Within DFT (r2SCAN), orthorhombic Ca2(CO3)F2 in Pbcn is found to have a VB1–VB2 splitting of 0.00 eV.
monoclinic BaPO3F (barium monofluorophosphate) in P21/c was studied in DFT (r2SCAN), where its VB1–VB2 splitting equals 0.00 eV.